DFT results

Co2Cu4Ba4O4SeS3 (Amm2, orthorhombic) / PET-OMat-S (machine-learned potential) (remark: doubtful: it relaxed to a cell whose proportions differ from the given one's by over 8%) / transverse sound velocity vt of the polycrystalline aggregate 2.518 km s⁻¹ / Debye characteristic temperature from elastic data 318.6 K